When the phosphorus impurity occupying silicon site 1 in plane 3, surrounded by 4 Si, at an amorphous Ti0.33Si0.67 contact on silicon (sample 2) is calculated with DFT (r2SCAN), the excess volume introduced by the dopant is 0.793 Å³, the energy change remaining after removal of the dopant is 0.0020 eV and the unrecovered volume change after removing the dopant (magnitude) is 0.63 Å³.

We ran DFT (r2SCAN) on As_Ge on the film side of the a-Ti0.33(Si,Ge)0.67/Si0.5Ge0.5 interface (site 5, coordinated by 3 Ti and 2 Si, sample 3) and found that its excess volume introduced by the dopant is -2.81 Å³, its energy change remaining after removal of the dopant is 0.00038 eV and its unrecovered volume change after removing the dopant (magnitude) is 0.027 Å³.

When sample 4 of silicon contacted by amorphous Hf0.50Si0.50 with the Si atom at site 2 of plane 1 (adjacent to 1 Hf and 3 Si) replaced by B is calculated with DFT (r2SCAN), the excess volume introduced by the dopant is -4.47 Å³, the energy change remaining after removal of the dopant is 0.0018 eV and the unrecovered volume change after removing the dopant (magnitude) is 0.37 Å³.

When a substitutional phosphorus impurity at the a-Ti0.62(Si,Ge)0.38-on-Si0.5Ge0.5 contact (sample 2, atomic plane 2, Si site 1, first shell of 2 Ge and 2 Si) is calculated with DFT (r2SCAN), the excess volume introduced by the dopant is 1.70 Å³, the energy change remaining after removal of the dopant is 0.0027 eV and the unrecovered volume change after removing the dopant (magnitude) is 0.068 Å³.

When the S-doped a-Ti0.50Si0.50/Si contact (wide-cell sample 7, dopant on Si site 8 in plane 4, with 4 Si neighbors) is calculated with DFT (r2SCAN), the excess volume introduced by the dopant is 1.15 Å³, the energy change remaining after removal of the dopant is 0.0028 eV and the unrecovered volume change after removing the dopant (magnitude) is 0.061 Å³.

When a substitutional aluminum impurity at the a-Ti0.50(Si,Ge)0.50-on-Si0.5Ge0.5 contact (sample 3, atomic plane 2, Si site 2, first shell of 2 Ge and 2 Si) is calculated with DFT (r2SCAN), the excess volume introduced by the dopant is -4.57 Å³, the energy change remaining after removal of the dopant is 0.0018 eV and the unrecovered volume change after removing the dopant (magnitude) is 0.69 Å³.

We ran DFT (r2SCAN) on Sn for Si in plane 1 (site 1, with 2 Ge and 2 Si as neighbours) at a contact of amorphous Ti0.33(Si,Ge)0.67 on Si0.5Ge0.5, sample 2 and found that its excess volume introduced by the dopant is 7.57 Å³, its energy change remaining after removal of the dopant is 0.00084 eV and its unrecovered volume change after removing the dopant (magnitude) is 0.16 Å³.

When the boron impurity occupying germanium site 2 in plane 2, surrounded by 4 Ge, at an amorphous Ti0.50Ge0.50 contact on germanium (sample 1) is calculated with DFT (r2SCAN), the excess volume introduced by the dopant is -17.2 Å³, the energy change remaining after removal of the dopant is 0.00054 eV and the unrecovered volume change after removing the dopant (magnitude) is 0.16 Å³.

When a substitutional boron impurity at the a-Ti0.33(Si,Ge)0.67-on-Si0.5Ge0.5 contact (sample 1, atomic plane 3, Si site 2, first shell of 2 Ge and 2 Si) is calculated with DFT (r2SCAN), the excess volume introduced by the dopant is -12.5 Å³, the energy change remaining after removal of the dopant is -0.00014 eV and the unrecovered volume change after removing the dopant (magnitude) is 0.18 Å³.

When In for Ge in plane 1 (site 4, with 3 Ti and 3 Si as neighbours) at a contact of amorphous Ti0.50(Si,Ge)0.50 on Si0.5Ge0.5, wide sample 4 is calculated with DFT (r2SCAN), the excess volume introduced by the dopant is 0.297 Å³, the energy change remaining after removal of the dopant is -0.00020 eV and the unrecovered volume change after removing the dopant (magnitude) is 0.12 Å³.

We ran DFT (r2SCAN) on the tin impurity occupying silicon site 1 in plane 5, surrounded by 4 Si, at an amorphous Mo0.33Si0.67 contact on silicon (sample 3) and found that its excess volume introduced by the dopant is 7.35 Å³, its energy change remaining after removal of the dopant is 0.00034 eV and its unrecovered volume change after removing the dopant (magnitude) is 0.14 Å³.

When Sn_i in the a-Ti0.33Si0.67 layer of a contact to Si (site 1, coordination 2 Ti + 8 Si, sample 1) is calculated with DFT (r2SCAN), the excess volume introduced by the dopant is 15.2 Å³, the energy change remaining after removal of the dopant is 0.00050 eV and the unrecovered volume change after removing the dopant (magnitude) is 0.14 Å³.

We ran DFT (r2SCAN) on the indium impurity occupying silicon site 1 in plane 4, surrounded by 4 Si, at an amorphous Mo0.33Si0.67 contact on silicon (sample 2) and found that its excess volume introduced by the dopant is 9.73 Å³, its energy change remaining after removal of the dopant is -0.00055 eV and its unrecovered volume change after removing the dopant (magnitude) is 2.5 Å³.

We ran DFT (r2SCAN) on Si-site Ga at the junction of amorphous Ti0.50(Si,Ge)0.50 with Si0.5Ge0.5 (wide sample no. 7, plane 3, site no. 1, local environment: 3 Ge, 1 Si) and found that its excess volume introduced by the dopant is 0.219 Å³, its energy change remaining after removal of the dopant is 0.0014 eV and its unrecovered volume change after removing the dopant (magnitude) is 0.29 Å³.

When substitutional Sb on Si site 1 (3 Ti and 2 Si neighbors) in the film of the amorphous Ti0.50Si0.50/Si contact (sample 7) is calculated with DFT (r2SCAN), the excess volume introduced by the dopant is 6.85 Å³, the energy change remaining after removal of the dopant is 0.0015 eV and the unrecovered volume change after removing the dopant (magnitude) is 0.038 Å³.

When sample 16 of silicon contacted by amorphous Ti0.50Si0.50 with the Si atom at site 2 of plane 2 (adjacent to 1 Ti and 3 Si) replaced by B is calculated with DFT (r2SCAN), the excess volume introduced by the dopant is -12.9 Å³, the energy change remaining after removal of the dopant is 0.00025 eV and the unrecovered volume change after removing the dopant (magnitude) is 0.32 Å³.

We ran DFT (r2SCAN) on sample 10 of silicon contacted by amorphous Ti0.50Si0.50 with the Si atom at site 1 of plane 1 (adjacent to 1 Ti and 4 Si) replaced by In and found that its excess volume introduced by the dopant is 8.88 Å³, its energy change remaining after removal of the dopant is 0.00054 eV and its unrecovered volume change after removing the dopant (magnitude) is 0.040 Å³.

When C for Ge in plane 1 (site 3, with 3 Ti, 1 Ge and 1 Si as neighbours) at a contact of amorphous Ti0.50(Si,Ge)0.50 on Si0.5Ge0.5, sample 13 is calculated with DFT (r2SCAN), the excess volume introduced by the dopant is -6.65 Å³, the energy change remaining after removal of the dopant is 0.00067 eV and the unrecovered volume change after removing the dopant (magnitude) is 0.079 Å³.

We ran DFT (r2SCAN) on the selenium impurity occupying silicon site 2 in plane 2, surrounded by 4 Si, at an amorphous Pt0.50Si0.50 contact on silicon (sample 4) and found that its excess volume introduced by the dopant is 6.84 Å³, its energy change remaining after removal of the dopant is 0.00068 eV and its unrecovered volume change after removing the dopant (magnitude) is 0.26 Å³.

When S for Ge in plane 5 (site 6, with 1 Ge and 3 Si as neighbours) at a contact of amorphous Ti0.50(Si,Ge)0.50 on Si0.5Ge0.5, wide sample 3 is calculated with DFT (r2SCAN), the excess volume introduced by the dopant is 0.381 Å³, the energy change remaining after removal of the dopant is 0.0013 eV and the unrecovered volume change after removing the dopant (magnitude) is 0.36 Å³.

We ran DFT (r2SCAN) on S_i in the a-Hf0.50Si0.50 layer of a contact to Si (site 3, coordination 1 Hf + 5 Si, sample 4) and found that its excess volume introduced by the dopant is 10.3 Å³, its energy change remaining after removal of the dopant is 0.14 eV and its unrecovered volume change after removing the dopant (magnitude) is 8.0 Å³.

We ran DFT (r2SCAN) on the antimony impurity occupying silicon site 1 in plane 2, surrounded by 4 Si, at an amorphous Pt0.50Si0.50 contact on silicon (sample 4) and found that its excess volume introduced by the dopant is 8.33 Å³, its energy change remaining after removal of the dopant is 0.012 eV and its unrecovered volume change after removing the dopant (magnitude) is 0.47 Å³.

When the phosphorus impurity occupying silicon site 3 in plane 4, surrounded by 4 Si, at an amorphous Co0.50Si0.50 contact on silicon (sample 2) is calculated with DFT (r2SCAN), the excess volume introduced by the dopant is -0.678 Å³, the energy change remaining after removal of the dopant is 0.00021 eV and the unrecovered volume change after removing the dopant (magnitude) is 0.22 Å³.

We ran DFT (r2SCAN) on the antimony impurity occupying germanium site 1 in plane 3, surrounded by 4 Ge, at an amorphous Ti0.50Ge0.50 contact on germanium (sample 2) and found that its excess volume introduced by the dopant is 10.6 Å³, its energy change remaining after removal of the dopant is 0.0010 eV and its unrecovered volume change after removing the dopant (magnitude) is 0.13 Å³.

We ran DFT (r2SCAN) on the aluminum impurity occupying silicon site 3 in plane 3, surrounded by 4 Si, at an amorphous Ni0.50Si0.50 contact on silicon (sample 4) and found that its excess volume introduced by the dopant is 1.90 Å³, its energy change remaining after removal of the dopant is 0.00010 eV and its unrecovered volume change after removing the dopant (magnitude) is 0.031 Å³.

We ran DFT (r2SCAN) on sample 6 of silicon contacted by amorphous Ti0.50Si0.50 with the Si atom at site 3 of plane 1 (adjacent to 4 Ti and 2 Si) replaced by Al and found that its excess volume introduced by the dopant is 4.81 Å³, its energy change remaining after removal of the dopant is 0.00096 eV and its unrecovered volume change after removing the dopant (magnitude) is 0.16 Å³.

We ran DFT (r2SCAN) on Ga for Si in plane 2 (site 1, with 4 Si as neighbours) at a contact of amorphous Ti0.50Si0.50 on Si, sample 14 and found that its excess volume introduced by the dopant is -0.976 Å³, its energy change remaining after removal of the dopant is 0.00069 eV and its unrecovered volume change after removing the dopant (magnitude) is 0.088 Å³.

When the arsenic impurity occupying silicon site 4 in plane 4, surrounded by 4 Si, at an amorphous Ti0.50Si0.50 contact on silicon (sample 15) is calculated with DFT (r2SCAN), the excess volume introduced by the dopant is 2.87 Å³, the energy change remaining after removal of the dopant is 0.00021 eV and the unrecovered volume change after removing the dopant (magnitude) is 0.11 Å³.

When Sb for Ge in plane 4 (site 3, with 1 Ge and 3 Si as neighbours) at a contact of amorphous Ti0.50(Si,Ge)0.50 on Si0.5Ge0.5, sample 4 is calculated with DFT (r2SCAN), the excess volume introduced by the dopant is 9.27 Å³, the energy change remaining after removal of the dopant is 0.00013 eV and the unrecovered volume change after removing the dopant (magnitude) is 0.97 Å³.

When Sb for Si in plane 1 (site 1, with 1 Co and 3 Si as neighbours) at a contact of amorphous Co0.50Si0.50 on Si, sample 2 is calculated with DFT (r2SCAN), the excess volume introduced by the dopant is 11.6 Å³, the energy change remaining after removal of the dopant is 0.0010 eV and the unrecovered volume change after removing the dopant (magnitude) is 0.34 Å³.

When C_Si in the film at the a-Ti0.33Si0.67/Si interface (sample 4, site 1, neighbors: 4 Si) is calculated with DFT (r2SCAN), the excess volume introduced by the dopant is -19.0 Å³, the energy change remaining after removal of the dopant is 0.0015 eV and the unrecovered volume change after removing the dopant (magnitude) is 0.083 Å³.

When As for Si in plane 4 (site 1, with 4 Si as neighbours) at a contact of amorphous Mo0.33Si0.67 on Si, sample 1 is calculated with DFT (r2SCAN), the excess volume introduced by the dopant is 3.47 Å³, the energy change remaining after removal of the dopant is 0.0012 eV and the unrecovered volume change after removing the dopant (magnitude) is 0.053 Å³.